Q: What does DFT-PBEsol give for Fe7Al2 in #164 (under an applied pressure of 3 GPa)?
A: The mean density of states in a window of roughly ±0.2 eV centred on E_F is 0.906 states/eV per atom, the degree of spin polarisation around E_F is -13.90 % and the maximum local spin moment is 2.267 μB.